First-principles data

K4LiCe3Se8 (space group R-3m) by r2SCAN+rVV10 => heat of formation -1.78 eV atom⁻¹